Simulation summary

With DFT-PBEsol, we obtain for La2CuAuSe4 [P2/c] a crystal density of 7.59 g cm⁻³.
Calculations on Rb₂NiP₂ [Cmcm] with DFT-PBE yield a volume per atom of 27.8 Å³/atom.
With DFT (r2SCAN), we obtain for Ni₅Si₂B [I4/mcm] a volume per atom of 10.1 Å³/atom.
When Mn3C (Pnma) is measured, the density is 7.53 g/cm³ (X-ray). Calculations on Mn3C [I-42m] with DFT (r2SCAN) yield a crystal density of 7.38 g cm⁻³, an energy relative to the most stable decomposition products of 194 meV/atom, an E_coh of 4.21 eV/atom and a D(EF) of 0.40 per eV per atom.
With r2SCAN+U, we obtain for NaMnAsO4 [Imma] (element: Na) an average sodium binding energy Eb of 3.16 eV/atom, an average open-circuit voltage (OCV) for full sodium removal of 3.16 V, a volume change upon sodium uptake relative to the sodium-free structure of 18.7 %, an energy above competing phases after complete Na removal of 68 meV/atom and an average voltage for full Na extraction of 3.16 V.
Calculations on Rb₃SbAs₆ [R3m] with DFT (r2SCAN) yield a calculated direct band gap of 1.51 eV.
Calculations on Cs₂Cu₂ZrSe₄ [C222] with r2SCAN+rVV10 yield a formation enthalpy of -1.17 eV/atom.
With r2SCAN+U, we obtain for Li2MnSiO4 [Cmc21] a calculated Eg of 3.29 eV.
With DFT (r2SCAN), we obtain for YbRe2 [P63/mmc] a magnetization M of 0.00 μ_B/atom.
With r2SCAN with spin-orbit coupling in second variation, we obtain for Cd₂CrOsO₆ [R3] an orbital moment mL of the most magnetic atom calculated with r²SCAN of -0.032 μ_B.
With DFT (r2SCAN), we obtain for Sc₃Zr₂N₄ [R3̄m] a crystal density of 5.23 g cm⁻³, an energy relative to the most stable decomposition products of 61 meV/atom, an E_coh of 6.60 eV/atom and a D(EF) of 0.32 per eV per atom.
With DFT (r2SCAN), we obtain for Cs7Th6Cl31 [R-3] a calculated direct band gap of 3.48 eV and a calculated band gap with SOC of 3.33 eV.